First-principles data

Calculations on triclinic Ni$_5$Au$_2$Rh$_4$ (P$\bar{1}$) with PBEsol yield a net moment of 0.33 μB/atom. Calculations on ZrMoSn2S8 (C2/m) with r2SCAN yield an energy of formation of -0.77 eV/atom. Calculations on WMo3Se3Te5 (P3m1) (-3% biaxial strain in the (0001) plane) with rev-vdW-DF2 yield a strain normal to the (0001) plane of 1.528 %. With HSE06, we obtain for orthorhombic ordered Ga$_{0.5}$In$_{0.5}$P$_{0.5}$As$_{0.5}$ (Pmm2) a lattice constant a of 4.067 Å, a lattice constant b of 4.092 Å, a lattice constant c of 5.820 Å, a density of 4.979 g/cm³ and a mean distance to the nearest neighbour of 2.460 Å. Calculations on trigonal Nb$_2$SrBa$_3$O$_9$ (P$\bar{3}$m1) (+2.4% uniaxial strain along [11-20]) with PBEsol yield a calculated band gap of 2.96 eV. With PBEsol, we obtain for Sr2CaRuO6 (I4/m) (-2.4% biaxial strain in the (001) plane, other dimensions held) a calculated band gap of 0.00 eV. With PBEsol, we obtain for HCdOF (Pmn21) an energy of formation of -1.55 eV/atom. Calculations on CSi5 (P2/c) with GFN1-xTB (tight binding) yield a volume of 17.8 Å³/atom. With HSE06, we obtain for cubic ReU$_3$O$_{12}$ (Im$\bar{3}$m) (+1.5% biaxial strain in the (110) plane) (remark: doubtful) a calculated band gap of 0.48 eV. With MACE-MPA-0 (machine-learned potential), we obtain for tetragonal Al$_4$Nb$_2$Lu (I4/mmm) a lowest optical phonon at the zone centre (negative if imaginary) of 73.88 cm⁻¹. With HSE06, we obtain for trigonal Ga$_2$Al$_4$As$_3$Bi$_3$ (P3m1) (remark: doubtful: it includes the strain energy of another functional's geometry) an energy of formation of -0.22 eV/atom. Calculations on hexagonal AlHf$_5$C$_2$ (P$\bar{6}$m2) with PBEsol yield a volume of 16.8 Å³/atom. With BEEF-vdW, we obtain for Pb7S3SeTe3 (R3m) (-4.5% biaxial strain in the (10-10) plane, other dimensions held) (remark: doubtful: the gap is so narrow that the bands may be crossed or inverted) a calculated smallest direct gap of 0.184 eV. With HSE06, we obtain for Au2CuPbTe4 (I-42m) an elastic constant C33 of 63.22 GPa, an elastic constant C44 of 22.93 GPa, a Poisson's ratio (Hill average) of 0.364, a longitudinal speed of sound in a polycrystal of 3.008 km/s, a transverse speed of sound in a polycrystal of 1.391 km/s and an elastic Debye temperature of 148.4 K. With PET-OMAD-S (machine-learned potential), we obtain for Be3CdHg3S7 (R3m) (remark: without LO-TO splitting) a top optical phonon of 628 cm-1. Calculations on monoclinic Sn$_3$ZnPb$_2$S$_6$ (C2/m) with PBEsol yield a density of 6.106 g/cm³, a mean distance to the nearest neighbour of 2.621 Å, a lattice constant a of 17.83 Å, a lattice constant b of 4.069 Å, a lattice constant c of 8.132 Å and a β of the conventional cell of 108.6 °.